{"compound": "silicon carbide (SiC)", "space_group": "F-43m, No. 216", "system": "interstitial B at the core of the pure-edge Lomer dislocation with C core atoms, Burgers vector 1/2⟨110⟩, line along ⟨110⟩, glide plane (001), core structure: 5/7 ring, one defect per 12.3 Å of line", "method": "DFT (r2SCAN)", "remark": "this method missed its lab check in Si; the crystal between the cell's cores is strongly sheared", "Eb to the dislocation (Eb > 0 attractive), EF at midgap, q_core = +1, q_bulk = +3 [eV]": 3.46, "Eb to the dislocation (q = +1, Eb > 0 attractive) [eV]": 3.83}